{"formula": "CGa₂Re₂Y", "sg": "P4/mmm, tetragonal", "xc": "MACE-MPA-0 (machine-learned potential)", "formation energy [eV per atom]": -0.3}
{"formula": "SeSn₂Te", "sg": "R3̄m, rhombohedral", "xc": "PBEsol", "formation energy [eV per atom]": -0.4}
{"formula": "In4Al2As3Sb3", "sg": "P3m1", "xc": "PBEsol", "formation energy [eV per atom]": -0.1}
{"formula": "O₄SrZn₃", "sg": "Pm3̄m, cubic", "xc": "r2SCAN", "formation energy [eV per atom]": -1.6}
{"formula": "HfSi₄Zr₃", "sg": "Pm, monoclinic", "xc": "HSE06", "formation energy [eV per atom]": -1.0}
{"formula": "N₆TiZr₅", "sg": "P6̄m2, hexagonal", "xc": "r2SCAN", "formation energy [eV per atom]": -1.9}
{"formula": "I₆Sr₂Zn", "sg": "C2/m, monoclinic", "xc": "HSE06", "remark": "doubtful: it includes the strain energy of another functional's geometry", "formation energy [eV per atom]": -1.5}
{"formula": "I₆K₂LiSc", "sg": "I4/m, tetragonal", "xc": "PET-OMat-S (machine-learned potential)", "formation energy [eV per atom]": -1.4}
{"formula": "AsMgRu", "sg": "P6̄2m, hexagonal", "xc": "PBEsol", "formation energy [eV per atom]": -0.4}
{"formula": "N₃Ta₂V", "sg": "Ima2, orthorhombic", "xc": "PET-OMat-S (machine-learned potential)", "formation energy [eV per atom]": -1.1}
{"formula": "Cs₂I₄Pb", "sg": "C2/m, monoclinic", "xc": "PBEsol", "formation energy [eV per atom]": -1.3}
{"formula": "Zr3TiV2C6", "sg": "P3m1", "xc": "r2SCAN+SOC", "formation energy [eV per atom]": -0.8}
{"formula": "hexagonal vanadium diboride", "lab value": "formation enthalpy = -0.70394 eV/atom (298 K)", "xc": "r2SCAN", "formation energy [eV per atom]": -0.8}
{"formula": "Mg2Zn3CdO6", "sg": "P1", "xc": "LDA", "remark": "doubtful: it includes the strain energy of another functional's geometry", "formation energy [eV per atom]": -2.0}
{"formula": "Ir₂NiW", "sg": "I4/mmm, tetragonal", "xc": "LDA", "formation energy [eV per atom]": -0.3}
{"formula": "Ag₂AuCo", "sg": "R3m, rhombohedral", "xc": "PBEsol", "formation energy [eV per atom]": 0.2}
{"formula": "Co₆Ge₂Si", "sg": "P6̄2m, hexagonal", "xc": "MACE-MPA-0 (machine-learned potential)", "formation energy [eV per atom]": -0.2}
{"formula": "CuGe₄SSe₄", "sg": "R3m, rhombohedral", "xc": "r2SCAN", "remark": "doubtful: it relaxed to a cell whose proportions differ from the given one's by over 8%", "formation energy [eV per atom]": -0.2}
{"formula": "Au₂SeTe₂", "sg": "C2/m, monoclinic", "xc": "r2SCAN", "formation energy [eV per atom]": 0.0}
{"formula": "AlCrF₆", "sg": "R3̄, rhombohedral", "xc": "HSE06", "formation energy [eV per atom]": -3.4}
{"formula": "Ti2Pt2S3Se5", "sg": "Pm", "xc": "optB88-vdW", "formation energy [eV per atom]": -0.9}
{"formula": "Co₃Ru", "sg": "R3̄m, rhombohedral", "xc": "optB86b-vdW", "remark": "doubtful: it includes the strain energy of another functional's geometry", "formation energy [eV per atom]": 0.2}
{"formula": "B₃CMo₆", "sg": "Amm2, orthorhombic", "xc": "MS-B86bl", "formation energy [eV per atom]": -0.2}
{"formula": "TaRuZnNi", "sg": "Pmmm", "xc": "HSE06", "remark": "doubtful: it includes the strain energy of another functional's geometry", "formation energy [eV per atom]": -0.3}